- Ga₂AlN₃ in Cmc2₁, temperature: 300: Boltzmann equation in the hybrid HSE06 mean lattice thermal conductivity in HSE06 at 300 K 120.6 W/(m K), lattice thermal conductivity in its worst direction at 300 K by the Boltzmann equation in HSE06 114.99 W/(m K), ratio of the best direction's lattice thermal conductivity to the worst's at 300 K by the Boltzmann equation in HSE06 1.09, mean width of the phonons, as a share of their frequency, at 300 K by the Boltzmann equation in HSE06 0.32 %, share of the lattice thermal conductivity that is tunnelling between modes at 300 K by the Boltzmann equation in HSE06 0.10 %
- ZnAlSbTe in Pmn2₁, temperature: 300: Boltzmann equation in the hybrid HSE06 mean lattice thermal conductivity in HSE06 at 300 K 13.93 W/(m K), lattice thermal conductivity in its worst direction at 300 K by the Boltzmann equation in HSE06 13.27 W/(m K), ratio of the best direction's lattice thermal conductivity to the worst's at 300 K by the Boltzmann equation in HSE06 1.11, mean width of the phonons, as a share of their frequency, in HSE06 at 300 K 0.7 %, share of the lattice thermal conductivity that is tunnelling between modes at 300 K by the Boltzmann equation in HSE06 0.33 %